Computed values

r2SCAN with spin–orbit coupling run on potassium manganese vanadium sulfide KMnVS3 (space group Cmcm, #63) finished: μ_orb of Mn (spins ∥ [0.05 1 −0.01]) = 0.008 Bohr magnetons, μ_orb of Mn (spins ∥ [1 0 −0.27]) = 0.007 Bohr magnetons, μ_orb of V (spins ∥ [1 0 −0.27]) = -0.026 Bohr magnetons